Computed values

| Crystal | Space group | Case | Method | Remark | Result |
|---|---|---|---|---|---|
| β-Ga2O3 | #12 | potassium-on-gallium substitution (KGa), 6-coordinate Ga site, mean Ga–O bond length 2.00 Å, spin-only moments 1 μB (charge -1) and 0 μB (charge -2) | r²SCAN | one charge is never the lowest (negative U); such values missed their lab check | lattice relaxation energy in charge state -1, starting from the relaxed structure of charge state -2 0.53 eV; Huang–Rhys factor on the q = -1 potential energy surface, starting from the q = -2 structure 13; ħω_eff, charge state q = -1, along the -1/-2 configuration coordinate 26 meV; lattice relaxation energy in charge state -2, starting from the relaxed structure of charge state -1 1.03 eV; Huang–Rhys factor on the q = -2 potential energy surface, starting from the q = -1 structure 24; ħω_eff, charge state q = -2, along the -1/-2 configuration coordinate 37 meV |
| the gas-phase protolysis GeH3OCH3 + CH3OH → GeH2(OCH3)2 + H2 | - | - | ωB97M-V//ωB97X-D3(BJ) | - | enthalpy of reaction at 298 K -36.8 kJ/mol; reaction Gibbs free energy (T = 100 °C, p = 1 bar) -19.4 kJ/mol; reaction Gibbs free energy (T = 200 °C, p = 1 bar) -14.6 kJ/mol; reaction Gibbs free energy (T = 300 °C, p = 1 bar) -10.0 kJ/mol; reaction Gibbs free energy (T = 400 °C, p = 1 bar) -5.6 kJ/mol |
| Si(110) surface with each topmost Si atom bonded to one F atom | - | etch step F2(g) → F (on the site's own Si and its neighbour Si) + F (on the site's own Si), with the surface's Si-Si parted (the first reaction of F2 near the Si-Si back bond of (*Si)(*SiF)SiF2; once the site has reacted with 1 F2), cell area 1.25 nm² | r2SCAN+rVV10 | not checked against measurements | E_ads of the reactant (negative if bound) -0.17 eV; reaction energy from separated reactants to product -7.20 eV |
| A-La2O3 | - | vacancy–fluorine defect pair (VO–FO), charge -2, spin 3/2, on the O site with 6 La at a mean 2.73 Å and the O site with 4 La at a mean 2.39 Å, about Cs symmetry, nucleus: O with 4 La at 2.30 to 2.48 Å, 4.63 Å from the atom with the most spin | PBEsol on HSE06 geometries | the ground state is unsure | ¹⁷O Fermi contact term -0.16 MHz; ¹⁷O anisotropic hfi parameter (A∥ − a)/2 0.91 MHz; ¹⁷O nuclear quadrupole coupling e²Qq/h -1.20 MHz; net unpaired spin inside the atomic Voronoi polyhedron 0.111 electrons |
| single Mn adatom at a triangular-microfacet step edge (B step) on the (0001) face of Hf | - | - | r2SCAN+rVV10 | functionals disagree on its spin; the slab's magnetism may be an artefact | relative energy of the lower-edge step site (terrace = 0) -0.497 eV |
| the reaction SiH3SiH* → SiH3* + SiH* on Co/Si-terminated CoSi2(110) | - | - | harmonic transition-state theory on r2SCAN+rVV10//rev-vdW-DF2 | the same calculation in rev-vdW-DF2 missed its lab check on barriers; the barrier may be far too high, as the path may not begin at the reactant's lowest pose | log10(k1/s⁻¹), forward step, T = 200 °C 1.3; log10(k1/s⁻¹), forward step, T = 300 °C 3.5; log10(k1/s⁻¹), forward step, T = 400 °C 5.1; base-10 logarithm of the per-site reverse rate constant in s⁻¹ at 300 °C and unit coverages 0.4 |
| α-quartz SiO2 | - | hydrogen–aluminum defect pair (H_i–Al_Si), μ_tot(q = +1) = 1 μB, μ_tot(q = 0) = 0 μB | r²SCAN | one charge would lose its carrier to a band; depends on the cell's size; from an extrapolated curve; such barriers missed their lab check, and real ones can be far lower | Eb (Marcus), hole capture, q = 0 0.21 eV |
| OH/H-terminated AlN(10-10) (one OH on each top-layer Al, one H on each top-layer N) | - | Cl atom (bonded to Al; accepting an H bond from O; one of 3 alike) of intact adsorbed AlCl3, coverage 1.08 × 10¹⁴ cm⁻² | r2SCAN+rVV10 | the surface is metastable, as it has a lower form; a bond of the surface opens | bonded Cl–Al distance 2.15 angstrom; acceptor···H separation in the H bond accepted from O–H 2.29 angstrom; vertical offset Δz from the highest non-H atom of the pre-adsorption surface 2.3 angstrom |
| initially bare Al(110), then modified (added O: 1.1 per nm²) | - | recoil ejection of O from the surface, kick along the outward normal to the O atom, which has 3 O-Al bonds to the surface and is outermost, 0.90 nm² cell at 0 K | r²SCAN | - | mean O-Al bond length between it and the substrate before the kick 1.85 angstrom; net atomic charge from Bader analysis of the O atom about to be kicked -1.77 e; average net atomic charge (Bader) per Al atom bonded to it before the recoil is applied 0.68 e |
| (-111) face of monoclinic-phase HfO2 hydroxylated to 2.3 terminal and 2.3 bridging OH nm⁻² with 2.3 coadsorbed H2O nm⁻² | - | Cl atom (bonded to Mo) of intact adsorbed MoO2Cl2, coverage 0.76 × 10¹⁴ cm⁻² | r2SCAN on r2SCAN+rVV10 geometries | a bond of the surface opens | atoms-in-molecules (AIM) charge on Cl in the ground state -0.50 e; Bader charge of Cl with the core hole (hole charge included) 0.11 e; number of electrons gained by the adsorbate on core-hole formation from Bader analysis, which overestimates the charge transfer 0.28 |
| Ti2N (titanium nitride) | #136 | migration of the sulfur interstitial, stable configuration: substitutional S on the N sublattice plus the ejected N atom | RPBE on rescaled r2SCAN geometries | not checked against measurements; the lowest interstitial has a host atom off its site, which may take a high barrier to reach; in the undisturbed crystal it would dissolve less, bind to vacancies more strongly and perhaps move faster; reaching this path from the most stable site may cost more | migration barrier for 3D diffusion without ZPE correction 2.59 eV; migration energy Em for three-dimensional diffusion including r2SCAN ZPE 2.57 eV |
| isolated slab with 5 metal-atom layers built from bulk P42/nmc ZrO2 in the (101) orientation | - | Miller indices referred to a 3.6 × 3.6 × 5.2 Å cell, NH substituted for O, 4 per 45 Å² surface cell on each side | r2SCAN+rVV10 | not checked against measurements; sensitive to the arrangement of H | cation layer 1 effective coordination number (layers numbered from the higher-vacuum-level side) 5.8; cation layer 2 effective coordination number (layers numbered from the higher-vacuum-level side) 6.3; cation layer 3 effective coordination number (layers numbered from the higher-vacuum-level side) 6.3; cation layer 4 effective coordination number (layers numbered from the higher-vacuum-level side) 6.2; cation layer 5 effective coordination number (layers numbered from the higher-vacuum-level side) 5.8 |
| Al2O3 layer on the (001) surface of silicon | - | interstitial H (charge -1; 7.4 Å into the Si from the interface; nearest its centre are H at 0.0 Å, Si at 1.7 Å and Si at 2.5 Å) in a stack | PBEsol on HSE06 geometries | atoms' shifts narrowly missed their lab check; one small model of the interface | initial-state contribution to the defect-induced Si 2p binding-energy shift of an atom 4.2 Å from the defect's center -0.52 eV; mean defect-induced chemical shift of the silicon 2p binding energy (initial state, 5 atoms at 4.4 Å from the defect centre) -0.27 eV |
| amorphous In2O3 (a-In2O3) | - | O atom (neighbours In at 2.11 Å (which has 6 O), In at 2.21 Å (5 O), In at 2.29 Å (5 O), In at 2.38 Å (4 O); 2.97 Å from the defect) at an O vacancy holding one H (charge -1; as H on metal; the missing O was bonded to 4 In; nearest metals In at 1.9 Å, In at 2.2 Å, In at 2.4 Å, In at 2.4 Å and In at 3.4 Å) | LAK on r2SCAN geometries | such values missed their lab check; a learned potential made the glass; it may ionize in a larger cell; metals trap two of the electrons, and in HSE06 such forms are almost never as stable as charge +1; includes a lasting rearrangement of the glass | ¹⁷O quadrupole coupling C_Q (eQV_zz/h) 1.83 MHz; η (EFG) 0.49 |
| Mo3Si (molybdenum silicide) | #223 | He trapped at a vacancy of Si, He coordinated by 2 Mo and 4 Si, one Mo atom displaced from its own site onto the Si sublattice | r²SCAN | - | smallest ħω of the three localized He modes in a rigid host lattice 52 meV; ħω_2 of He in the frozen host (ω1 ≤ ω2 ≤ ω3) 65 meV; highest of the three localised-mode energies of helium (frozen host) 65 meV |
| amorphous Ga-Zn oxide (Ga:Zn = 2:1) | - | O atom (bonded to 2 Ga and 1 Zn; 3.94 Å from the defect) at interstitial H (charge -1; as a hydroxyl; nearest metals Zn at 2.3 Å, Ga at 2.4 Å, Ga at 2.5 Å, Zn at 2.6 Å and Ga at 3.3 Å) | r²SCAN | not checked against measurements; a learned potential made the glass; it may ionize in a larger cell; metals trap two of the electrons; without the cell's charged background, about 0.2 eV higher per unit of positive charge; with the core hole its sign may differ | ΔEB(O 1s, initial state) with respect to the pristine-film O average 0.16 eV; initial-state chemical shift of the O 1s XPS binding energy from the same atom's defect-free value 0.05 eV |